monoclinic HfO2, F–Sc defect pair (F_O–Sc_Hf), charge -1, spin 1/2, on the O site with 3 Hf at a mean 2.08 Å, about C1 symmetry, nucleus: Hf with 7 O at 2.04 to 2.24 Å, 3.54 Å from the atom with the most spin by PBEsol on HSE06 geometries => Voronoi spin population of the atom 0.015 electrons
ordered Hf0.5Zr0.5O2 (space group Pc), Al–Ga defect pair (Al_Hf–Ga_Hf), polar orthorhombic phase, Hf and Zr in alternate (001) planes, charge -1, spin 1/2, about C1 symmetry, nucleus: Hf with 7 O at 2.05 to 2.30 Å, 3.59 Å from the atom with the most spin by PBEsol on HSE06 geometries (remark: this charge is never the stable one) => Voronoi spin population of the atom 0.002 electrons
4H-SiC, Au substitutional on Si (Au_Si), 4H polytype, charge -2, spin 1/2, on the hexagonal site of Si, about Cs symmetry, nucleus: Si with 4 C at 1.84 to 1.90 Å, 3.07 Å from the atom with the most spin, mean of 2 alike by HSE06 hybrid DFT => Voronoi spin population of the atom 0.019 electrons, atomic s spin population ρs (PAW sphere) -0.002 electrons, p-orbital spin population in the atom's PAW sphere -0.003 electrons, Nd↑ − Nd↓ in the atom's PAW sphere 0.011 electrons
3C-GaP, Mg–Mg defect pair (Mg_Ga–Mg_Ga), charge -1, spin 1/2, about C2v symmetry, nucleus: Ga with 4 P at 2.31 to 2.37 Å, 2.31 Å from the atom with the most spin, mean of 2 alike by HSE06 hybrid DFT (remark: probably depends on the cell's size) => Voronoi spin population of the atom -0.002 electrons, atomic s spin population ρs (PAW sphere) -0.003 electrons, p-orbital spin population in the atom's PAW sphere -0.007 electrons, Nd↑ − Nd↓ in the atom's PAW sphere 0.009 electrons
hexagonal La2O3 (space group P-3m1), Ge–O defect pair (Ge_La–O_i), charge +2, spin 1/2, about C1 symmetry, nucleus: La with 8 O at 2.31 to 3.20 Å, 2.58 Å from the atom with the most spin by DD-PBE0 on HSE06 geometries => Voronoi spin population of the atom -0.002 electrons
monoclinic ZrO2, Ga–Nb defect pair (Ga_Zr–Nb_Zr), charge -1, spin 1/2, about C1 symmetry, nucleus: Zr with 7 O at 2.06 to 2.27 Å, 3.43 Å from the atom with the most spin by PBEsol on HSE06 geometries => Voronoi spin population of the atom 0.013 electrons
diamond cubic Si (space group Fd-3m), Zn–Cr defect pair (Zn_Si–Cr_i), charge -1, spin 5/2, about C3v symmetry, nucleus: Cr with 1 Zn at 2.48 Å and 9 Si at 2.51 to 2.78 Å, part of the defect and with the most spin by PBEsol on HSE06 geometries => Voronoi spin population of the atom 3.030 electrons